Computed values

Formula, Symmetry, System, Theory, Remark, ΔE_sub [eV]
ZrPdSi, No. 62, "zinc-on-palladium substitution, 1 in 8", r2SCAN+rVV10, -, 1.49
Pt₄CuSe₈, No. 166, "sulfur-on-selenium substitution (3-fold site), 1 in 16", HSE06 hybrid DFT, -, 0.11
AgHg₂BSe₄, No. 82, "bismuth-on-mercury substitution (site 1 of 2), 1 in 8", r2SCAN+rVV10+SOC, doubtful, 1.18
Sc8C3O, R-3m, "W substituting for Sc (next to 3 C), 1 in 16", HSE06 hybrid DFT, -, 1.06